First-principles data

1. low-density a-InGaZnO4 (ρ = 4.75 g/cm³), O atom (neighbours Ga at 1.83 Å (which has 4 O), Ga at 1.87 Å (4 O), Zn at 2.02 Å (4 O); 2.53 Å from the defect) at an O vacancy holding one H (charge -1; as H on metal; the missing O was bonded to 2 In and 1 Zn; nearest metals In at 2.1 Å, In at 2.1 Å, Zn at 2.2 Å, Zn at 2.7 Å and Zn at 3.6 Å): r²SCAN ΔSCF (remark: not checked against measurements; a learned potential made the glass; metals trap two of the electrons, and in HSE06 such forms are almost never as stable as charge +1; without the cell's charged background, about 0.2 eV higher per unit of positive charge) ΔBE(O 1s) relative to the O mean in the defect-free film -0.08 eV